crystal	symmetry	theory	work function φ [eV]
Sm2Ir2Cd(001) surface	Immm	r2SCAN	2.52
TaRu2(010) surface	Pnma	r2SCAN	4.56